DFT results

crystal & case & theory & remark & Hf 4f7/2 core-level shift with respect to Hf bound to 4 N in gas-phase TEMAH [eV] & initial-state part of the Hf 4f7/2 binding-energy shift relative to Hf bonded to 4 N in gaseous Hf(NEtMe)4 [eV] & Hf 4f7/2 final-state shift ΔE$_{fs}$, referenced to Hf bonded to 4 N in the free Hf(NEtMe)4 molecule [eV] \\
\hline
hydroxylated monoclinic HfO$_{2}$ (-111) facet with 2.3 terminal OH and 2.3 μ-OH groups per nm² & Hf atom (in C9H23HfN3; bonded to 3 N, and to 2 O of the surface) of the adsorbed product of the step O-Hf(NEtMe)3* + O → O-Hf(NEtMe)2(NMeCHMe)* + OH (earlier: Hf(NEtMe)4 binds at O-H and loses NEtMe as HNEtMe), coverage 0.76 per nm² & r²SCAN ΔSCF on r²SCAN+rVV10 geometries & not checked against measurements; the product may have lower forms; less sure for a transition metal in a compound & 0.15 & 1.30 & -1.15 \\